Simulation summary

With r²SCAN-L, we obtain for Sr3ZrFe2O9 (space group P-3m1) a density of states within about 0.4 eV of the Fermi level of 0.216 states/eV per atom, a spin polarisation near the Fermi level of -16.16 % and a largest spin moment on one atom of 3.076 μB.
With PBEsol, we obtain for Ga(As) in As1 Ti2 (space group Pnma) (site fraction 1/8) a density of states within about 0.4 eV of the Fermi level of 0.906 states/eV per atom.
Calculations on Ru(Ti) in ordered Zr0.5Ti0.5Se2 (space group P2/m) (site fraction 1/4) with rVV10 yield a density of states within about 0.4 eV of the Fermi level of 0.394 states/eV per atom, a spin polarisation near the Fermi level of -7.22 %, a net spin moment of the cell of 0.488 μB and a largest spin moment on one atom of 0.313 μB.
With MVS, we obtain for V(Pd)× in Pd1 Ru1 Zr4 (space group P4/mmm) (periodic cell with 24 atoms) a density of states within about 0.4 eV of the Fermi level of 0.786 states/eV per atom.